WC gives orthorhombic Ca2PtO4 in Cmmm, No. 65 a ΔEf of -2.27 eV/atom.
PBEsol predicts that Al3In3P2Bi3Sb in Pmm2 has a ΔEf of -0.03 eV/atom.
HSE06 predicts that tetragonal Fe2Ir2Co2GaSi in P-4m2, No. 115 (remark: doubtful: it includes the strain energy of another functional's geometry) has a ΔEf of -0.53 eV/atom.
r²SCAN predicts that orthorhombic Cu2CdHfSe4 in Aem2, No. 39 has a ΔEf of -0.66 eV/atom.
MACE-MPA-0 (machine-learned potential) predicts that orthorhombic CsAuHgTe2 in Cmme, No. 67 has a ΔEf of -0.51 eV/atom.
HSE06 gives Fe3Pt4Al in Pmmm (remark: doubtful: it includes the strain energy of another functional's geometry) a ΔEf of -0.69 eV/atom.
PET-MAD-S 1.6 (machine-learned potential) gives cubic LaIn3 in Pm-3m, No. 221 a ΔEf of -0.60 eV/atom. When LaIn3 (Pm-3m) is measured, the formation enthalpy is -209 kJ/mol, or -0.542 eV/atom (AuCu3 type, 298 K, calorimetry).
LDA predicts that tetragonal Sr2ZrO2Te2 in I4/mmm, No. 139 has a ΔEf of -2.47 eV/atom.
LDA gives trigonal NiCoAl4 in P3m1, No. 156 (remark: doubtful: it includes the strain energy of another functional's geometry) a ΔEf of -0.24 eV/atom.
PBEsol predicts that monoclinic CuAgAl2S3Te in Pm, No. 6 has a ΔEf of -0.56 eV/atom.
LDA gives hexagonal Nb2MoS4Se2 in P-6m2, No. 187 (remark: doubtful: it includes the strain energy of another functional's geometry) a ΔEf of -1.17 eV/atom.
PBEsol predicts that hexagonal RhCo3 in P-6m2, No. 187 has a ΔEf of 0.07 eV/atom.
LDA predicts that monoclinic Ca2CoO3 in C2/m, No. 12 (remark: not the ground state; doubtful: it includes the strain energy of another functional's geometry) has a ΔEf of -2.39 eV/atom.
SCAN gives tetragonal Au2CdZn in I4/mmm, No. 139 (remark: doubtful: it includes the strain energy of another functional's geometry) a ΔEf of -0.21 eV/atom.
HSE06 gives tetragonal GaAl4As2Sb3 in I-4m2, No. 119 a ΔEf of -0.36 eV/atom.
HSE06 gives cubic MoIrCu4 in F-43m, No. 216 a ΔEf of 0.21 eV/atom.
PBEsol gives cubic Rb2LiHoF6 in Fm-3m, No. 225 a ΔEf of -3.30 eV/atom.
optB88-vdW predicts that orthorhombic MnPd3Ag4 in Immm, No. 71 (FM ordering) (remark: doubtful: it includes the strain energy of another functional's geometry) has a ΔEf of -0.09 eV/atom.
PBEsol gives monoclinic Na5BiO5 in C2/m, No. 12 a ΔEf of -1.40 eV/atom.
LAK predicts that trigonal TaMo3Se7Te in P3m1, No. 156 (remark: doubtful: it includes the strain energy of another functional's geometry) has a ΔEf of -0.62 eV/atom.
PET-OMAD-S (machine-learned potential) predicts that chalcopyrite AgAlS2 has a ΔEf of -0.76 eV/atom.
PET-OMat-S (machine-learned potential) gives tetragonal HfMnPd6 in P4/mmm, No. 123 a ΔEf of -0.58 eV/atom.
r²SCAN predicts that rhombohedral LaSiO in R-3m, No. 166 has a ΔEf of -2.29 eV/atom.
rev-vdW-DF2 gives As3TeS2 in P-3m1 a ΔEf of -0.10 eV/atom.